crystal & space group & system & method & remark & result \\
\hline
monoclinic HfO$_{2}$ & - & V$_\text{O}$–H$_\text{i}$ pair, oxygen site having 4 hafnium neighbours, mean distance 2.20 Å, excess of spin-up over spin-down worth 1 μB at charge 0 and 0 μB at charge -1, charge 0 relaxed to a metastable form & HISS & one charge is never the lowest (negative U); one vibration describes it poorly; the host also self-traps holes; such values missed their lab check & emission FWHM at 0 K for hole capture in charge state -1 0.49 eV \\
4H-SiC & P63mc & P on C's site next to Ti on Si's site, on the quasi-cubic site of C and the quasi-cubic site of Si, net spin 0 μB at charge +1 and 1 μB at charge 0 & DD-r²SCAN & such values missed their lab check & emission FWHM at 0 K for electron capture in charge state +1 0.39 eV; emission FWHM at 0 K for hole capture in charge state 0 0.39 eV \\
diamond cubic Si & - & In$_\text{Si}$–In$_\text{Si}$ pair, N↑ − N↓ equivalent to 0 μB at q = 0 and 1 μB at q = -1 & HISS & such values missed their lab check & emission FWHM at 0 K for electron capture in charge state 0 0.15 eV; emission FWHM at 0 K for hole capture in charge state -1 0.14 eV \\
monoclinic Ga$_{2}$O$_{3}$ & - & point defect Cd$_\text{Ga}$, Ga site surrounded by 6 O atoms averaging 2.00 Å away, m$_{tot}$(q = +1) = 2 μB, m$_{tot}$(q = 0) = 1 μB & DD-r²SCAN & such values missed their lab check & emission FWHM at 0 K for electron capture in charge state +1 0.55 eV \\
wurtzite GaN & P63mc & Si on Ga's site next to a vacancy of Ga, net spin 1 μB at charge +1 and 2 μB at charge 0 & DD-r²SCAN & the spin is unsure; may be a broken-symmetry spin state; such values missed their lab check & emission FWHM at 0 K for hole capture in charge state 0 0.41 eV \\